Computed values

According to MACE-MPA-0 (machine-learned potential), In3Au5S4 (space group C2/m) (remark: doubtful: it relaxed to a cell whose proportions differ from the given one's by over 8%) has an atomic volume of 27.4 Å³/atom.

According to r2SCAN, tetragonal InAl2NP2 (space group I-4m2) (remark: doubtful: it includes the strain energy of another functional's geometry) has a formation enthalpy of -0.60 eV/atom.

At the PBEsol level, a sheet of SnZrBi2Br2 shows a workfunction of 4.33 eV.

At the PBE level, monoclinic CuZnO2 (space group Cm) (under 12 GPa) shows a N(E) within ~0.2 eV of EF of 0.671 states/eV per atom.

According to r2SCAN, Ga3AsSb2 (space group I-4m2) (+2.4% uniaxial strain along [001]) has an atomic volume of 27.0 Å³/atom.

At the PBE level, MgTl2As2 (space group R-3m) shows an elastic modulus C33 of 61.10 GPa and an elastic modulus C44 of 6.39 GPa.

At the PBE+D3(BJ) level, ZrTiS4 (space group P-3m1) (-1.2% biaxial strain in the (0001) plane) shows a lattice strain perpendicular to the (0001) planes of 0.408 %.

According to SevenNet-0 (machine-learned potential), monoclinic Mg3CdZn4O8 (space group Pm) has a formation enthalpy of -1.86 eV/atom.